## Rb2CoSe2 [No. 72]
PBE0 results
remark: not the ground state
calculated maximum gap around the Fermi energy: 3.336 eV
calculated E_LUMO − E_HOMO: 3.336 eV
largest on-site spin moment: 2.614 μB

## Ru3NiAl6 [No. 38], (010)-oriented surface, 4.3 Å thick film
r²SCAN results
average nearest-neighbour interatomic distance: 2.495 angstrom
extent of the slab's atomic coordinates along the surface normal: 2.437 angstrom
shortest interatomic distance: 2.445 angstrom

## BaLaMn2S5 [P4/mmm], neutral La vacancy, 36-atom cell
HSEsol results
remark: not the ground state
net spin magnetic moment per cell: 33.27 μB
largest on-site spin moment: 4.088 μB

## Ba2Sr4Bi3O2 [I4/mmm]
r²SCAN results
remark: doubtful: it includes the strain energy of another functional's geometry
enthalpy of formation: -1.78 eV/atom

## Hg6SSe5 [No. 1]
r²SCAN results
lattice constant a: 4.335 angstrom
b-axis lattice constant: 7.529 angstrom
unit cell dimension c: 11.49 angstrom

## Rb2CrH5 [No. 123], neutral chromium vacancy, periodic cell with 32 atoms
TM results
remark: not the ground state
net spin magnetic moment per cell: 9.932 μB
largest on-site spin moment: 3.382 μB

## HfPt2Cu, (100)-cut slab, thickness ≈ 8 Å, indexed as {110} in the underlying tetragonal cell, Zn substituted for the outermost Cu
MS-B86bl results
work function φ: 4.48 eV

## Ba2VS4 [No. 11]
HSE results
D(E) averaged from about 0.4 eV below to about 0.4 eV above EF: 0.001 states/eV per atom
largest on-site spin moment: 0.941 μB